DFT results

- rhombohedral cesium germanium chloride: BEEF-vdW ΔE_f -1.53 eV/atom